DFT results

With r2SCAN meta-GGA, we obtain for YbNi5 in P6/mmm a 5d orbital population per Yb atom (occupied states) of 2.4, an occupied Yb 5d band center relative to the Fermi level of -3.17 eV, a 4f orbital population per Yb atom (occupied states) of 13.5, an occupied Yb 4f band center relative to the Fermi level of -0.73 eV, a 3d orbital population per Ni atom (occupied states) of 8.8 and an occupied Ni 3d band center relative to the Fermi level of -2.01 eV.

Calculations on LaPd2CuGa2 in Cmmm with r2SCAN meta-GGA yield a zz component of the Ga electric-field-gradient tensor in its principal axis system of -6.63 ×10²¹ V/m², a gallium electric field gradient (EFG) asymmetry parameter of 0.13, a Ga quadrupolar coupling magnitude of 27.4 MHz and a highest ν_NQR(Ga) of 13.8 MHz.

With r2SCAN+U, we obtain for barium nickel tetrafluoride (BaNiF4) in Cmc2_1 a splitting between the top valence band and the next same-spin band of 0.01 eV.

With r2SCAN+rVV10 shifted to the HSE06 gap, we obtain for Cs2VSe2S in C2/m a b-axis refractive index at 589 nm of 2.03, a refractive index at 589 nm in a direction 11° from the a axis of 2.35 and an index of refraction at 589 nm for light polarized 47° from the c-axis of 2.51.

Calculations on Ca2LaAl9 in R-3m with r2SCAN meta-GGA yield a K0 of 68 GPa.

Calculations on ScMgRuPt in F-43m with r2SCAN meta-GGA yield an average volume per atom of 16 Å^3/atom.

Calculations on TlCu2MnS4 in I-42m with r2SCAN meta-GGA yield a plasma frequency ωp of 2.35 eV, an rms band velocity at the Fermi level of 3.36 ×10⁵ m/s, a resistivity–mean free path product (ρλ) of 33.0 ×10⁻¹⁶ Ω m², an ωp,min of 2.23 eV, a largest principal plasma frequency of 2.58 eV and an electrical resistivity times electron mean free path (ρ·λ) for transport along the best axis of 28.0 ×10⁻¹⁶ Ω m².

With r2SCAN meta-GGA, we obtain for LaFeC2 in P4_1 (remark: metallic, and in good metals electrons carry most of the heat) a B/G of 1.65, a speed of longitudinal sound waves of 6.16 km s⁻¹, a shear-wave speed cs of 3.57 km s⁻¹, an average speed of sound of 3.96 km s⁻¹, a Debye temperature of 490 K and a minimal lattice thermal conductivity (k_min) of 1.3 W/(m·K).

Calculations on SrFe2Al9 in P6/mmm with r2SCAN meta-GGA yield a calculated VBM–CBM gap of 0.0 eV.

With r2SCAN+rVV10, we obtain for CaHgAl2Br8 in R-3 an electron density-of-states effective mass of 6.1 m₀, an effective density of states for electrons at T = 300 K of 3.8e+20 cm⁻³, a ΔE to next CB of 0.01 eV, a hole effective mass of 7.9 m₀, a valence-band density-of-states effective mass of 14 m₀ and a Nv at 300 K of 1.3e+21 cm⁻³.

With r2SCAN+rVV10, we obtain for C14H13BrClN3O3 in P-1 a 2p orbital population per N atom (occupied states) of 3.4, a DOS-weighted average of E − E_VBM over occupied N 2p states of -4.91 eV, a 4p orbital population per Br atom (occupied states) of 5.0, a DOS-weighted average of E − E_VBM over occupied Br 4p states of -2.51 eV, a 3p orbital population per Cl atom (occupied states) of 5.1 and a DOS-weighted average of E − E_VBM over occupied Cl 3p states of -3.29 eV.

Calculations on Sc3Mg3Pd2 in P-62m with r2SCAN meta-GGA (remark: metallic, and in good metals electrons carry most of the heat) yield a B/G of 3.20, a speed of longitudinal sound waves of 4.96 km s⁻¹, a shear-wave speed cs of 2.33 km s⁻¹, an average speed of sound of 2.62 km s⁻¹, a Debye temperature of 285 K and a minimal lattice thermal conductivity (k_min) of 0.71 W/(m·K).